BePdAs (F4̄3m, No. 216)
functional: DFT (PBEsol)
logarithmic average phonon frequency ω_log: 10.8 meV
London penetration depth λL in the clean limit: 37 nm
ξ0 (clean limit): 85 nm
superconducting gap anisotropy on the Fermi surface: 31 %
product λ⟨ω²⟩ of EPC constant and mean square phonon frequency: 317 meV²

IrRhSc₂ (P4/mmm, No. 123)
functional: r2SCAN meta-GGA
total magnetic moment per atom: 0.00 μB per atom

monoclinic Cu₂SiS₃
functional: r²SCAN, averaged at 300 K
mean hole effective mass mh*: 1.23 m_0

zirconium dialuminide (ZrAl₂) (Fd3̄m, No. 227)
functional: DFT (PBE)
cell volume per atom: 17.7 Å^3/atom

La₂NBr₃ (Ibam, No. 72)
functional: r2SCAN meta-GGA
calculated density: 5.30 g/cm3
formation energy ΔEcp relative to the most competing phases: 22 meV atom⁻¹
atomisation energy per atom: 4.99 eV/atom

InTiHfC (P6₃mc, No. 186)
functional: phonons alone in r²SCAN, at 300 K
electron MFP at 300 K from r²SCAN: 16.9 nm

half-Heusler RuZrSb, compare: mixture
functional: DFT (PBEsol)
PBEsol band gap: 0.00 eV

disodium oxide (Na₂O) (Fm3̄m, No. 225)
functional: r2SCAN meta-GGA
ΔHf: -1.38 eV/atom
measured: formation enthalpy -99 kcal/mol, or -1.43 eV/atom (298 K)

NiYPO (P4/nmm, No. 129)
functional: r2SCAN meta-GGA
ΔHf: -2.13 eV/atom

Ni₂YGe₂ (I4/mmm, No. 139)
functional: r2SCAN meta-GGA
calculated density: 7.34 g/cm3
formation energy ΔEcp relative to the most competing phases: -44 meV atom⁻¹
atomisation energy per atom: 4.95 eV/atom
N(EF): 0.61 per eV per atom

CaSi(BO3)2 (R-3)
functional: HSE06 hybrid DFT
remark: without LO-TO splitting
ω_max(Γ): 1285 cm-1

SnPa₅Sb₃ (P6₃/mcm, No. 193)
functional: PBEsol, Reuss's bound at 300 K
bulk modulus in the Reuss approximation at 300 K calculated with the PBEsol functional: 105.3 GPa

BaPo(BO3)2 (R-3)
functional: r2SCAN meta-GGA
frequency of the highest optical mode at q = 0 neglecting LO–TO splitting: 1227 cm-1
position of the strongest Raman peak between 120 and 400 cm⁻¹: 384 cm-1
absolute Raman efficiency of the dominant line in the 120–400 cm⁻¹ window: 248.5 10⁻⁹ per cm and steradian
differential Raman cross-section per unit volume summed over all non-LO lines between 120 and 400 cm⁻¹: 351.8 10⁻⁹ per cm and steradian
area of the dominant Raman band in the 120–400 cm⁻¹ window normalised to the whole-spectrum area: 48 %

HoCuPH (P4/nmm)
functional: r2SCAN meta-GGA
ΔHf: -0.94 eV/atom

WTaS₄ (Pm, No. 6)
functional: rev-vdW-DF2
cell volume per atom: 18.5 Å^3/atom

PdLaH₃ (Pm3̄m, No. 221)
functional: r2SCAN meta-GGA
calculated density: 7.25 g/cm3
formation energy ΔEcp relative to the most competing phases: 65 meV atom⁻¹
N(EF): 0.27 per eV per atom